First-principles data

C3H12InN (R3m) | CAM-B3LYP | calculated smallest valence-to-conduction band gap at the same k-point: 8.835 eV